First-principles data

formula	space group	functional	remark	ΔE relative to Pna21 [meV/atom]
MgZnO2	R-3m	PBEsol+D3(BJ)	doubtful: it includes the strain energy of another functional's geometry	-52.07
CdTiO3	Pmc21	DFT-r2SCAN	-	0.060